Computed values

| formula | case | functional | remark | activation barrier relative to the adsorbed state [eV] | apparent activation barrier relative to the separated reactants [eV] | reverse reaction barrier with the products still adsorbed [eV] | overall activation energy with desorption included, taken as the largest climb from any state to a later one [eV] |
|---|---|---|---|---|---|---|---|
| Ge(100)-(2×1):H,SH in which every dimer carries one SH and one H and every SH sits on the same side of the row | etch step (*Ge)2(*GeH)Ge(SH) + HF(g) + H2O(g) → (*Ge)2(*GeH)GeF + H2O(g) + H2S(g) (HF replacing SH, with H2O as the proton's relay), site Ge starting with bonds to S at 2.26 Å and to Ge at 2.45, 2.46, 2.50 Å, 1.28 nm² cell | RPBE//r²SCAN+rVV10 | r2SCAN+rVV10 missed its lab check on barriers | 1.21 | 0.82 | 0.16 | 1.21 |